1. BaAu3Si [R3m]: r²SCAN+D4 (remark: doubtful: it includes the strain energy of another functional's geometry) energy difference ΔE with respect to the I4mm phase -19.97 meV per atom